First-principles data

Task: estimate the r2SCAN result for Hf₃MnBe₅ intermetallic [P-62m].
Answer: max. atomic moment 3.37 μ_B, volume magnetization μ0M 0.00 T, absolute DOS spin polarization at EF 0.00 % and min(E_non-FM) − EFM -42 meV per magnetic atom

Q: What does r2SCAN give for the gold aluminum sulfide AuAlS₂ [P6₃/mmc]?
A: The net magnetization is 0.00 μ_B/atom.

Task: estimate the r2SCAN result for the (110) surface of Ba2O(O2) [P4/nmm].
Answer: surface formation energy 0.45 J m-2

Q: What does r2SCAN give for the scandium gold germanide ScAuGe [F-43m]?
A: The theoretical electronic band gap is 0.37 eV.

Task: estimate the r2SCAN result for La₃N₄H₃ [R3m].
Answer: mean atomic volume 14.6 Å^3/atom

Task: estimate the r2SCAN result for the silver mercury ruthenium oxide Ag₃HgRu₄O₁₂ [C2/m].
Answer: shear modulus 24 GPa and E-modulus 66 GPa

Task: estimate the HSE06, as a correction to r²SCAN+rVV10 result for the (0001) surface of Bi2GeS4 [R-3m].
Answer: ionisation energy (IE) of the most stable crystal face calculated with HSE06 6.09 eV and electron affinity χ calculated with HSE06 5.05 eV

Q: What does r2SCAN give for Cs₈USn₇I₈O₄₈ [C2]?
A: The mean atomic volume is 18.9 Å^3/atom.

Q: What does r2SCAN give for the (101) surface of La₂NSe [P4/nmm]?
A: The E_vac − EF is 2.77 eV.

Task: estimate the r2SCAN result for NiAl2Se [R-3m].
Answer: enthalpy of formation -0.60 eV per atom

Task: estimate the r2SCAN result for sudburyite (PdSb) [P63/mmc].
Answer: enthalpy of formation -0.43 eV per atom

Q: What does HSE06 give for BaMo3O10 [P21/c]?
A: The theoretical smallest direct band-gap energy Eg,dir is 3.81 eV.

Task: estimate the r²SCAN+U result for the potassium cobalt molybdenum oxide K₁₆CoMo₇O₃₂ [Pm].
Answer: theoretical density 3.09 g cm⁻³ and energy relative to competing phases 26 meV per atom

Task: estimate the r2SCAN result for the (211) surface of yttrium hafnium nitride Y₄Hf₅N₁₀ [P2/m].
Answer: E_vac − EF 2.01 eV

Task: estimate the r2SCAN result for the lanthanum molybdenum oxide LaMoO₅ [P-1].
Answer: mean atomic volume 13.2 Å^3/atom

Task: estimate the r2SCAN result for the (10-11) surface of scandium zirconium tin nitride ScZr₂SnN₂ [P6₃/mmc].
Answer: surface formation energy 1.50 J m-2

Q: What does r²SCAN+rVV10 give for Ac₄O₅S [P-3m1]?
A: The bulk modulus B is 105 GPa.

Task: estimate the r2SCAN result for the zirconium gallium silicide Zr₂GaSi₃ [Amm2].
Answer: theoretical density 5.46 g cm⁻³, energy relative to competing phases 16 meV per atom, E_coh per atom 5.35 eV per atom and electronic density of states at the Fermi level N(EF) 0.24 per eV per atom

Q: What does r²SCAN+rVV10 give for the (0001) surface of sodium scandium sulfide Na₂Sc₄S₅ [P-3m1]?
A: The E_vac − EF is 3.29 eV.

Task: estimate the r2SCAN result for BeSi₂B₂ [P6₃mc].
Answer: theoretical density 2.71 g cm⁻³, energy relative to competing phases 51 meV per atom and E_coh per atom 5.12 eV per atom

Task: estimate the r2SCAN result for Ni8GeSi7 [P-1].
Answer: net magnetization 0.00 μ_B/atom

Task: estimate the r2SCAN result for Mn3ZnGa4 [P4/mmm].
Answer: shear modulus 59 GPa and E-modulus 145 GPa

Q: What does HSE06 give for the palladium chloride PdCl₂ [Pnnm]?
A: The theoretical smallest direct band-gap energy Eg,dir is 3.10 eV, the theoretical Eg^SOC is 2.71 eV, the theoretical density is 3.08 g cm⁻³ and the energy relative to competing phases is -247 meV per atom.
Experimentally, PdCl2 (phase not stated) has a density of 4 g/cm³ (291 K).

Task: estimate the r²SCAN+U+rVV10 result for the hafnium tantalum molybdenum oxide HfTaMoO₆ [P2₁/c].
Answer: shear modulus 81 GPa and E-modulus 216 GPa

Task: estimate the r²SCAN+U result for Mn₂AuInTe₂O₁₂ [P-1].
Answer: max. atomic moment 2.59 μ_B, volume magnetization μ0M 0.00 T and min(E_non-FM) − EFM -1 meV per magnetic atom

Task: estimate the r²SCAN+rVV10 result for Ga₆AlAs₄Te₄ [F-43m].
Answer: theoretical electronic band gap 0.00 eV

Q: What does r2SCAN give for InSi18As6 [C2/m]?
A: The enthalpy of formation is 0.00 eV per atom.

Task: estimate the r²SCAN+rVV10 result for the sodium silver antimonide Na₂AgSb [Cmcm].
Answer: bulk modulus B 28 GPa

Q: What does a learned potential (on structures that it relaxed and DFT didn't) give for Cs16Li16Co7BO32 [P1] (ion: Li, by: vacancy, directions: 1)?
A: The Em(V_Li) along the lowest-barrier path (MLIP) is 0.86 eV.

Task: estimate the r2SCAN result for Ca₅Pt₂ICl [I4/mcm].
Answer: mean atomic volume 28.4 Å^3/atom

Task: estimate the r2SCAN result for the zirconium gallium silicide Zr₄GaSi₃ [Cm].
Answer: theoretical density 5.98 g cm⁻³, energy relative to competing phases -4 meV per atom, E_coh per atom 5.89 eV per atom and electronic density of states at the Fermi level N(EF) 0.38 per eV per atom

Q: What does r2SCAN give for Rb₂GeBr₄ [P-1]?
A: The enthalpy of formation is -1.38 eV per atom.